DFT results

With vdW-DF-C09, we obtain for a vanadium-for-W substitution (next to 3 Se and 3 Te) in W₂Se₃Te [P3m1] (substituted fraction x = 1/8) (remark: doubtful: the moment doesn't fit the electron count, so bands are partly filled on this k-mesh) a M_tot per cell of 0.625 Bohr magnetons and a maximum atom-resolved spin moment of 0.296 Bohr magnetons.